diamond cubic Si [Fd-3m], Zn on Si's site, charge -1, spin 1/2, about Cs symmetry, nucleus: Si with 4 Si at 2.36 to 2.37 Å, 3.81 Å from the atom with the most spin, mean of 2 alike | DD-PBE0 on HSE06 geometries (remark: the isotropic part lacks core polarization) | ²⁹Si isotropic hf coupling (A_xx + A_yy + A_zz)/3: -14.2 MHz | anisotropic ²⁹Si hyperfine constant b (A∥ = a + 2b): -4.63 MHz
alpha-quartz SiO2 [P3221], Ge on Si's site next to a vacancy of O, charge +1, spin 1/2, about C1 symmetry, nucleus: Si with 4 O at 1.61 to 1.62 Å, 3.2 Å from the atom with the most spin | DD-PBE0 on HSE06 geometries (remark: this charge is never the stable one; the isotropic part lacks core polarization) | ²⁹Si isotropic hf coupling (A_xx + A_yy + A_zz)/3: -23.4 MHz | anisotropic ²⁹Si hyperfine constant b (A∥ = a + 2b): -2.17 MHz
beta-Si3N4 [P63/m], Cr on Si's site, charge -1, spin 3/2, about Cs symmetry, nucleus: Si with 4 N at 1.68 to 1.75 Å, 3.01 Å from the atom with the most spin | hybrid DFT (HSE06) (remark: the isotropic part lacks core polarization) | ²⁹Si isotropic hf coupling (A_xx + A_yy + A_zz)/3: -5.42 MHz | anisotropic ²⁹Si hyperfine constant b (A∥ = a + 2b): -0.70 MHz
4H-SiC, C vacancy, 4H polytype, charge -1, spin 1/2, on the quasi-cubic site of C, about Cs symmetry, nucleus: Si with 4 C at 1.88 to 1.90 Å, 3.11 Å from the atom with the most spin, mean of 2 alike | hybrid DFT (HSE06) (remark: the isotropic part lacks core polarization) | ²⁹Si isotropic hf coupling (A_xx + A_yy + A_zz)/3: -26.1 MHz | anisotropic ²⁹Si hyperfine constant b (A∥ = a + 2b): -2.44 MHz